formula & symmetry & system & functional & remark & electron affinity [eV] \\
\hline
rhombohedral ordered In₀.₅Al₀.₅As₀.₅Sb₀.₅(112̄0) slab & R3m & d_slab = 6.6 Å & GGA-PBEsol & - & 4.7 \\
Tl2O & - & sheet & r²SCAN & - & 3.7 \\
hexagonal BP (boron phosphide) & P6₃/mmc & two-dimensional (2D) nanosheet, layer number N = 1 & HSE & - & 4.0 \\
ClHNa₂ & - & (112̄0) slab, parent-cubic {110} orientation, thickness of about 7 Å, with replacement of the outermost chlorine by bromine & GGA-PBE & - & 1.7 \\
2H-germanium(112̄0) slab & - & 8.1-Å-thick slab passivated with hydrogen & GGA-PBE & - & 3.3 \\
trigonal scandium indium gallium oxide (ScInGa₂O₆) & P3̄m1 & (101̄0) surface, d_slab = 11.5 Å & GGA-PBEsol & - & 4.6 \\
trigonal GeSSe & P3m1 & two-dimensional (2D) nanosheet, layer number N = 1 & HSE & doubtful & 5.3 \\
WSTe & R3m & sheet, 2 layers & r²SCAN & doubtful & 5.8 \\
trigonal ordered Sn₀.₅Si₀.₅C(112̄0) slab & P3m1 & d_slab = 5.0 Å & GGA-PBEsol & - & 4.7 \\
alpha-magnesium chloride & R3̄m & two-dimensional (2D) nanosheet, 4-layer stack & LDA & - & 3.3 \\
MgSnO₃ (magnesium metastannate) & - & (0001) slab, t ≈ 10 Å, outermost Mg atoms replaced with Ca & GGA-PBE & - & 1.1 \\
trigonal CdHg₃S₃Se₃Zn₂(101̄0) slab & P31m & d_slab = 18.5 Å & LDA & - & 4.8 \\
InGaAs2 & P3m1 & (11-20) surface, 4.1 Å film & LDA & - & 4.0 \\
trigonal magnesium zinc oxide (MgZn₅O₆) & P31m & (101̄0) surface, d_slab = 14.8 Å & HSE06@PBE & - & 4.7 \\
OsSe2 & Pa-3 & (001) surface, 11.9 Å film & PW91 & - & 4.7 \\
GaSb (gallium antimonide) & - & (110) slab, t ≈ 11 Å, outermost Sb atoms replaced with P & PBE0@PBE & - & 4.1 \\
trigonal cadmium magnesium zinc oxide (Cd₃MgZn₂O₆) & P31m & (101̄0) surface, d_slab = 15.2 Å & r²SCAN & - & 4.7 \\
orthorhombic calcium chloride(0 1 0) slab & Pnnm & d_slab = 6.5 Å & r²SCAN & - & 2.0 \\
O3-NaCoO2 & R-3m & (11-20) surface, 8.8 Å film & PW91 & - & 3.4 \\
trigonal ordered Si₀.₅Ge₀.₅(112̄0) slab & P3m1 & 4.0-Å-thick slab passivated with hydrogen & PBEsol0 & - & 2.4 \\
rhombohedral ordered Sn₀.₅Ge₀.₅(0001) slab & R3̄m & 7.1-Å-thick slab passivated with hydrogen & RPBE & - & 4.1 \\
trigonal HSi₃ & P3̄m1 & two-dimensional (2D) nanosheet, 2-layer stack & r²SCAN & - & 3.7 \\
trigonal AsIn₃P₂(112̄0) slab & P3m1 & d_slab = 6.4 Å & B3LYP & - & 4.0 \\
hexagonal InS (indium monosulfide) & P6₃/mmc & two-dimensional (2D) nanosheet, 2-layer stack & HSE06@PBE & - & 4.5 \\